HSE06 gives TiSn3S4Se4 [Pm, monoclinic] (+1.5% uniaxial strain parallel to [010]) a theoretical direct gap Eg,dir of 0.956 eV.

HSE06 predicts that ordered AlP0.75Sb0.25 [P-4m2, tetragonal] (constrained to the Al4As3Sb lattice) has a theoretical direct gap Eg,dir of 1.626 eV.

HSE06+D3(BJ) predicts that C12H12N2Te2 [P-1, triclinic] (4 GPa) (remark: doubtful: the cell isn't fully relaxed) has a theoretical direct gap Eg,dir of 1.842 eV and a directionally averaged hole effective mass (harmonic mean) of 0.805 m_0.

HSE06+D3 predicts that C22H18N4O6S2 [P21/c] (+1% uniaxial strain along [100]) has a theoretical direct gap Eg,dir of 2.162 eV.